Formula	System	Theory	Remark	Result
zinc-doped tetragonal Hf$_{0.5}$Zr$_{0.5}$O$_{2}$ (space group P42/nmc) with Zn on 6.25% of its cation sites and compensating vacancies on 3.12% of its O sites	fully relaxed Hf$_{15}$Zr$_{15}$Zn$_{2}$O$_{62}$ supercell, one special quasi-random structure	r2SCAN+rVV10	not checked against measurements	bulk modulus K (VRH) 197 GPa; Hill-averaged shear modulus 68 GPa
densified a-SiO$_{2}$	one CH4 molecule, most stable location in one simulation box, center-to-nearest-atom distance in undisturbed glass: 2.45 Å, shortest contact: H···O 2.18 Å	r2SCAN on r2SCAN+rVV10 geometries	not checked against measurements; the glass is a bond-switching model	E$_{sol}$ (vs. free gas, < 0 if bound) 0.73 eV
defect of charge +2 consisting of holes self-trapped as a peroxide in a loosely packed amorphous InGaZnO$_{4}$ network of density 5.24 g/cm³	-	r2SCAN	a learned potential made the glass; not checked against measurements, and a related check on crystals missed	SD of ε(+2/0) over sites at the valence band top 0.20 eV; standard deviation over sites at the valence band maximum of the transition level ε(+2/0) relative to the VBM 0.18 eV
amorphous In-Ga-Zn oxide (In:Ga:Zn = 1:3:6)	Zn atom (neighbours O at 1.91, 1.94, 1.96 and 2.02 Å; nearest metal Zn at 2.91 Å; 3.95 Å from the defect) at interstitial H (charge 0; as H on metal; nearest metals Zn at 1.7 Å, Zn at 1.7 Å, Zn at 2.6 Å, Zn at 3.3 Å and Ga at 3.4 Å)	r2SCAN	a learned potential made the glass; the structure isn't a minimum in HSE06; the isotropic part lacks core polarization; this form is never the stable one in HSE06	⁶⁷Zn isotropic hyperfine parameter A$_{iso}$ -16.4 MHz; ⁶⁷Zn hyperfine tensor eigenvalue closest to zero -12.7 MHz; zinc-67 principal hyperfine parameter A of intermediate magnitude -15.7 MHz; ⁶⁷Zn hyperfine coupling A$_{zz}$ (largest-magnitude principal value) -20.9 MHz
shorted Hf$_{0.5}$Zr$_{0.5}$O$_{2}$-based FeCAP (Pca21 phase, (111) orientation) with Ir(111) electrodes	monodomain ordered-alloy ferroelectric 8 cation layers thick, fcc Ir constrained to its in-plane lattice, abrupt interfaces, polarization with respect to Fm-3m fluorite	r2SCAN+rVV10	this method missed its lab check; includes any change in the interface's bonding	Δφ$_{Bn}$ on switching P from pointing toward the electrode to pointing away from it -0.14 eV; n-type Schottky barrier shift for P away from the electrode relative to P toward it, rescaled to a thick ferroelectric layer -0.13 eV; λ$_{eff}$ -0.018 Å
cleavage of the Ge–Si bond by aqueous F⁻ in the GeHF$_{2}$-SiH$_{3}$ cluster model of SiGe	3 additional explicit water molecules, 1 M etchant, associative mechanism	ωB97M-V/SMD//B3LYP-D4	this method missed its lab check	G$_{rel}$ of the 4th TS (2 hydrogen transfers, 25 °C, zero at separated reactants) 131.8 kJ/mol; Gibbs free energy of the product complex relative to the separated reactants at 25 °C -28.4 kJ/mol
bare Cu(111)	Cl atom (bonded to 3 Cu of the surface; one of 2 alike) of reacted SOCl2 (split into OS (on Cu) and 2 × Cl (on Cu)), coverage 1.14 per nm²	r2SCAN ΔSCF on r2SCAN+rVV10 geometries	not checked against measurements; other products may be lower	ΔBE(Cl 2p3/2) vs. Cl bonded to S in SOCl$_{2}$(g) (adsorbate-free surface work function Φ added) -3.33 eV; initial-state contribution to the Cl 2p3/2 core-level shift relative to Cl bonded to S in gas-phase SOCl$_{2}$, with the work function of the adsorbate-free surface added -0.55 eV; Cl 2p3/2 BE shift due to final-state effects, referenced to Cl bound to S in SOCl$_{2}$ vapor (WF of the adsorbate-free surface added to the BE) -2.78 eV
a-HfO$_{2}$ on a-SiO$_{2}$	O atom (bonded to 3 Hf at 2.08 to 2.13 Å; 2.1 Å from the defect's centre; 5.2 Å into the amorphous HfO2 from the interface) at an O vacancy (charge +2; 5.5 Å into the amorphous HfO2 from the interface) in a stack	r2SCAN ΔSCF on HSE06 geometries	atoms' shifts narrowly missed their lab check; one small model of the interface	change in the same atom's O 1s binding energy on introducing the defect 0.54 eV
gaseous c-C4H6F2⁺	doublet, cation of: 1,1-difluorocyclobutane	ωB97X-D3(BJ)	-	Hirshfeld charge on each F atom 0.04 e; Hirshfeld atomic charge of the C with no bonds to H 0.27 e; lowest net Hirshfeld charge on any CH$_{2}$ fragment 0.16 e; most positive Hirshfeld fragment charge of any CH$_{2}$ unit 0.30 e; Hirshfeld spin population on each F atom 0.08; spin population (Hirshfeld) on the C atom with no C–H bond 0.23
substitutional Mo on Co sites at the Σ11 (113)[1$\bar{1}$0] symmetric tilt grain boundary of fluorite-type CoSi$_{2}$	0.94 nm² per solute atom	RPBE	not checked against measurements; the fracture surfaces are metastable	free-surface minus interface segregation energy per solute atom (Rice-Wang, negative = embrittling), with the most stable site on either fracture surface -0.29 eV
diamond cubic silicon	substitutional Ga paired with substitutional Sn (GaSi–SnSi), charge 0, spin 1/2, about C3v symmetry, nucleus: Sn with 3 Si at 2.53 Å and 1 Ga at 2.66 Å, part of the defect and with the most spin	DD-PBE0 on HSE06 geometries	probably depends on the cell's size	local spin population from Voronoi analysis 0.149 electrons
B at the (10$\bar{1}$2)[1$\bar{2}$10] symmetric tilt grain boundary of hcp Ru	0.69 nm² per solute atom	r2SCAN	only its sign was checked against measurements	free-surface minus interface segregation energy per solute atom (Rice-Wang, negative = embrittling), with the most stable site on either fracture surface -1.09 eV; change in the Griffith work of interfacial separation due to the solute (most stable site on either fracture surface) -0.25 J/m2